First-principles data

Task: estimate the r2SCAN+rVV10 shifted to the HSE06 gap result for C8H14Cl2N10 (space group P-1).
Answer: ideal solar cell efficiency for a 0.5 μm thick absorber with direct absorption only 3.4 %

Q: What does r2SCAN+rVV10 shifted to the HSE06 gap give for C16H4N2S2F6 (space group P-1)?
A: The ideal solar cell efficiency for a 0.5 μm thick absorber with direct absorption only is 3.0 %.

Task: estimate the r2SCAN+rVV10 shifted to the HSE06 gap result for C26H42Si2 (space group P-1).
Answer: ideal solar cell efficiency for a 0.5 μm thick absorber with direct absorption only 1.7 %

Q: What does r2SCAN+rVV10 shifted to the HSE06 gap give for C24H26N2O2Si2 (space group P-1)?
A: The ideal solar cell efficiency for a 0.5 μm thick absorber with direct absorption only is 0.9 %.

Q: What does r2SCAN+U+rVV10 shifted to the HSE06 gap give for thallium titanium bromide (TlTi2Br6) (space group C2/m)?
A: The ideal solar cell efficiency for a 0.5 μm thick absorber with direct absorption only is 17.6 %.

Task: estimate the r2SCAN+rVV10 shifted to the HSE06 gap result for C16H20N2O8 (space group P-1).
Answer: ideal solar cell efficiency for a 0.5 μm thick absorber with direct absorption only 5.4 %

Q: What does r2SCAN+rVV10 shifted to the HSE06 gap give for C7H7N3O2 (space group Pc)?
A: The ideal solar cell efficiency for a 0.5 μm thick absorber with direct absorption only is 14.8 %.

Task: estimate the r2SCAN+U shifted to the HSE06 gap result for RbCo2F6 (space group C2/m).
Answer: ideal solar cell efficiency for a 0.5 μm thick absorber with direct absorption only 5.0 %

Q: What does r2SCAN shifted to the HSE06 gap give for rubidium chromium fluoride (Rb6CrF12) (space group P-1)?
A: The ideal solar cell efficiency for a 0.5 μm thick absorber with direct absorption only is 4.4 %.

Q: What does r2SCAN+rVV10 shifted to the HSE06 gap give for C11H11ClO3 (space group P2_1)?
A: The ideal solar cell efficiency for a 0.5 μm thick absorber with direct absorption only is 2.4 %.

Q: What does r2SCAN+rVV10 shifted to the HSE06 gap give for C26H26N2O3S (space group P1)?
A: The ideal solar cell efficiency for a 0.5 μm thick absorber with direct absorption only is 5.4 %.

Q: What does r2SCAN+rVV10 shifted to the HSE06 gap give for InPu2Cl6 (space group P-31m)?
A: The ideal solar cell efficiency for a 0.5 μm thick absorber with direct absorption only is 19.0 %.